Ga(SO4)F (C2/c, no. 15), hole-type charge carriers; HSE06 + SOC; thermopower at 600 K for a doping level of 1e+18 cm⁻³: 729 μV/K; thermopower at 600 K for a doping level of 1e+19 cm⁻³: 531 μV/K; thermopower at 600 K for a doping level of 1e+20 cm⁻³: 335 μV/K; thermopower at 600 K for a doping level of 1e+21 cm⁻³: 160 μV/K
ordered Hg0.75Zn0.25S (P-43m, no. 215), free carriers (electrons); HSE06 + SOC; thermopower at 900 K for a doping level of 1e+18 cm⁻³: -356 μV/K; thermopower at 900 K for a doping level of 1e+19 cm⁻³: -176 μV/K; thermopower at 900 K for a doping level of 1e+20 cm⁻³: -63 μV/K